Calculated properties

monoclinic gallium oxide (100)/InGaAs2(100) [zincblende (110)], coincidence cell 2 by r2SCAN+rVV10 => interfacial work of separation 0.493 J m-2, closest atomic contact across the interface 2.23 Å, interfacial dipole shift 0.235 eV
boron arsenide (111)B/potassium phosphide (0001) heterojunction, coincidence cell 3 by r2SCAN+rVV10 with HSE06 band edges => valence band step from K3P to BAs 0.467 eV, conduction band step from K3P to BAs 1.35 eV
CZTS(100)/tin monoxide (001) heterojunction by r2SCAN+rVV10 with HSE06 band edges => valence band step from SnO to Cu2ZnSnS4 -0.797 eV, conduction band step from SnO to Cu2ZnSnS4 0.290 eV
Ti5Al2C3(0001)/tantalum hemicarbide (0001), coincidence cell 2 by r2SCAN+rVV10 => interfacial work of separation 4.67 J m-2, closest atomic contact across the interface 2.72 Å, ΔΦ (Ti5Al2C3 relative to Ta2C) -0.286 eV
P63mc InN(11-20) on Pm-3m SrTiO3(110), fit 2 by r2SCAN+rVV10 => interfacial work of separation 1.43 J m-2, closest atomic contact across the interface 2.10 Å, interfacial dipole shift 0.172 eV
tungsten carbide (11-20)/arsenic pentoxide (110) Schottky contact, coincidence cell 4 by r2SCAN+rVV10 with HSE06 band edges (remark: this method failed a lab check: a barrier's change between two metals on one substrate) => n-type barrier height 0.140 eV, p-type barrier height 3.65 eV
barium chloride (001)/gallium(II) sulfide (0001) by r2SCAN+rVV10 => interfacial work of separation 0.236 J m-2, closest atomic contact across the interface 3.32 Å, interfacial dipole shift 0.134 eV
monoclinic HZO(001) [ferroelectric hafnia (100)]/antimony telluride (0001) by r2SCAN+rVV10 => interfacial work of separation 0.334 J m-2, closest atomic contact across the interface 3.16 Å, interfacial dipole shift 0.212 eV
Ni(111) on LaPO4(010) (monazite structure) by r2SCAN+rVV10 => interlayer distance at the interface 1.71 Å
ordered BeGeAs0.5P1.5 (C2) by G0W0 with spin-orbit coupling => calculated band-gap energy 1.66 eV
CoGa(110)/aluminum(110) by r2SCAN+rVV10 => interfacial work of separation 3.27 J m-2, closest atomic contact across the interface 2.43 Å, ΔΦ (CoGa relative to Al) 0.828 eV
rock-salt thorium monocarbide by the RPA on formation and cohesion (on r2SCAN's orbitals) => RPA-calculated E_form -0.39 eV atom⁻¹ [observed: formation enthalpy = -29.6 kcal/mol (single crystal, 298 K)]